Crystal & Space group & System & Functional & Remark & Result \\
\hline
IrSi & Pnma, No. 62 & free-standing [010] nanowire (d = 0.74 nm), 10 atoms/cell, cell formula Ir$_{5}$Si$_{5}$ & RPBE on rescaled r2SCAN geometries & this method missed its lab check on elements' work functions & work function Φ 4.46 eV \\
Si(100)-(2×1):Cl with Cl–Si–Si–Cl dimers & - & surface Si atom (bonded to 3 Si, and to C of the adsorbate; 1.9 Å below the adsorbate-free surface's top heavy atom) beside reacted AlEt3 (split into C4H10AlCl (with Cl from the slab, with no bond to the surface) and C2H5 (on Si)), coverage 0.85 × 10¹⁴ cm⁻² & r2SCAN ΔSCF on r2SCAN+rVV10 geometries & its lab check passed, but had no case like this; other products may be lower & Si 2p3/2 XPS peak position on a binding-energy scale zeroed at the adsorbate-free surface's vacuum level and calibrated with one measured line 104.91 eV; XPS chemical shift of Si 2p3/2 from the substrate component -0.02 eV; Si 2p3/2 CLS in the initial-state approximation, relative to the substrate peak -0.24 eV; Si 2p3/2 final-state shift vs. the substrate line 0.22 eV \\